DFT results

Within r²SCAN+rVV10, a loss peak (mostly the Si-H stretch of SiH bonded to Ge and two Si) in the infrared difference spectrum (after less before, reacting groups only, field normal to the surface, 20 cm-1 line width) of the step SiH3CH3(g) → SiH2CH3* + H* (at two bonded surface atoms (bare Ge and bare Ge)) on Si(110) surface with all other sites capped by H (lateral cell size 1.3 nm²) (remark: not checked against measurements; the product may have lower forms) is found to have an IR intensity loss per cell (equivalent single line of the same peak height) of 9.8 km/mol.

A loss peak (mostly the antisymmetric C-H stretch of CH3 bonded to Al) in the infrared difference spectrum (after less before, reacting groups only, field normal to the surface, 20 cm-1 line width) of the step O-H* + O-AlMe2* → (O)2AlMe* + CH4 (earlier: AlMe3 monomer binds at O-H and loses Me as CH4) on amorphous InGaZnO4 surface carrying 6.9 × 10¹⁴ OH/cm² (lateral cell size 1.2 nm²) was studied in r²SCAN+rVV10 (remark: not checked against measurements; one small patch, and a learned potential made the glass; noisy force constants; the product may have lower forms), where its IR intensity loss per cell (equivalent single line of the same peak height) equals 20 km/mol.

Within r²SCAN+rVV10, a loss peak (mostly the O-H stretch of OH bonded to two Al; the lower in wavenumber of 2 such) in the infrared difference spectrum (after less before, reacting groups only, field normal to the surface, 20 cm-1 line width) of the step O-H* + Si(nPr)Cl3 → O-Si(nPr)Cl2* + HCl on surface-hydroxylated α-Al2O3(0001) with bridge-bonded OH at an areal density of 15.3 nm⁻² (lateral cell size 1.4 nm²) (remark: not checked against measurements; the product may have lower forms) is found to have an IR intensity loss per cell (equivalent single line of the same peak height) of 6.1 km/mol.

A loss peak (mostly the O-H stretch of hydrogen-bonded OH bonded to Si) in the infrared difference spectrum (after less before, reacting groups only, field normal to the surface, 20 cm-1 line width) of the step Ga-O-H* + HfCl4 → Ga-O-HfCl3* + HCl (earlier: GaMe3 binds at O-H and loses Me as CH4, then H2O replaces the grafted group's Me with OH, releasing CH4 (twice)) on low-cristobalite SiO2(101) (single-silanol coverage: 4.9 nm⁻²) (lateral cell size 1.6 nm²) was studied in r²SCAN+rVV10 (remark: not checked against measurements; the product may have lower forms), where its IR intensity loss per cell (equivalent single line of the same peak height) equals 160 km/mol.